DFT results

Calculations on a Ga atom (bonded to 4 O; to 5 O without the defect; 2.01 Å from the defect) at an O vacancy (charge +2; the missing O was bonded to 1 In and 2 Ga; nearest metals In at 1.9 Å, Ga at 2.0 Å, Ga at 2.6 Å, Ga at 2.7 Å and In at 3.3 Å) in indium gallium oxide (amorphous, 1 In per 5 Ga) with HSE06 on r2SCAN geometries (remark: such values missed their lab check; a learned potential made the glass; includes a lasting rearrangement of the glass) yield a ⁷¹Ga C_Q of -9.3 MHz.
With LAK on r2SCAN geometries, we obtain for a Ga atom (bonded to 5 O; 3.78 Å from the defect) at an O vacancy holding one H (charge -1; as H on metal; the missing O was bonded to 1 In, 1 Ga and 2 Zn; nearest metals Zn at 1.9 Å, Zn at 2.0 Å, Ga at 2.2 Å, In at 2.2 Å and Ga at 3.4 Å) in amorphous indium gallium zinc oxide with an atomic ratio of In:Ga:Zn = 1:4:1 (remark: such values missed their lab check; a learned potential made the glass; metals trap two of the electrons, and in HSE06 such forms are almost never as stable as charge +1; includes a lasting rearrangement of the glass) a ⁷¹Ga C_Q of 12.0 MHz.
Calculations on a Ga atom (bonded to 4 O; 3.68 Å from the defect) at interstitial H (charge -1; as a hydroxyl; nearest metals Ga at 2.5 Å, Zn at 2.6 Å, Zn at 2.7 Å, Ga at 2.7 Å and Ga at 3.6 Å) in gallium zinc oxide (amorphous, 1 Ga per 1 Zn) with HSE06 on r2SCAN geometries (remark: such values missed their lab check; a learned potential made the glass; metals trap two of the electrons; includes a lasting rearrangement of the glass; the sign means little, as η is near 1) yield a ⁷¹Ga C_Q of 10.2 MHz.
Calculations on a Ga atom (bonded to 4 O; 2.57 Å from the defect) at interstitial H (charge -1; as a hydroxyl; nearest metals Ga at 2.4 Å, Ga at 2.5 Å, Ga at 2.6 Å, Ga at 2.6 Å and Ga at 2.9 Å) in amorphous Ga-Zn oxide (Ga:Zn = 5:1) with LAK on r2SCAN geometries (remark: such values missed their lab check; a learned potential made the glass; metals trap two of the electrons; includes a lasting rearrangement of the glass) yield a ⁷¹Ga C_Q of 13.1 MHz.
Calculations on a Ga atom (bonded to 4 O at 1.84 to 1.89 Å) in a-Ga2O3 (melt-quench model no. 5, without defects) with DFT-r2SCAN (remark: such values missed their lab check; a learned potential made the glass) yield a ⁷¹Ga C_Q of -13.6 MHz and a quadrupolar asymmetry parameter ηQ of 0.39.
Calculations on a Ga atom (bonded to 4 O and 1 H; to 4 O without the defect; 1.78 Å from the defect) at interstitial H (charge -1; as H on metal; nearest metals Ga at 1.6 Å, Ga at 1.8 Å, Ga at 2.9 Å, Ga at 3.1 Å and In at 3.2 Å) in indium gallium oxide (amorphous, 1 In per 2 Ga) with HSE06 on r2SCAN geometries (remark: such values missed their lab check; a learned potential made the glass; usually not the lowest form at this charge; includes a lasting rearrangement of the glass; the sign means little, as η is near 1) yield a ⁷¹Ga C_Q of 9.8 MHz.
Calculations on a Ga atom (bonded to 5 O; 3.46 Å from the defect) at an O vacancy holding two H (charge 0; as two H on metals; the missing O was bonded to 2 Ga and 2 Zn; nearest metals Zn at 1.7 Å, Ga at 2.0 Å, Ga at 2.2 Å, Zn at 2.4 Å and Zn at 3.5 Å) in amorphous Ga-Zn oxide (Ga:Zn = 2:1) with DFT-r2SCAN (remark: such values missed their lab check; a learned potential made the glass) yield a ⁷¹Ga C_Q of -7.9 MHz and a quadrupolar asymmetry parameter ηQ of 0.46.